Within r2SCAN, a C vacancy close to the SiO₂/4H-SiC interface, SiO₂ covering both polar faces of the 4H-SiC (site bound to 4 Si in 4H-SiC, 6.4 Å from interface 1, where its (0001) silicon face meets SiO₂) (remark: one site in one model; the same calculation in HSE06 missed its lab check) is found to have a thermodynamic transition level ε(+2/+1) relative to the 4H-SiC valence band maximum of 1.12 eV, a thermodynamic transition level ε(+1/0) relative to the 4H-SiC valence band maximum of 1.34 eV, a thermodynamic transition level ε(0/-1) relative to the 4H-SiC valence band maximum of 2.22 eV and a thermodynamic transition level ε(-1/-2) relative to the 4H-SiC valence band maximum of 2.35 eV.